DFT-r2SCAN gives ordered Na0.25Li1.75ZnSeS (P3m1) a formation energy of -1.22 eV per atom.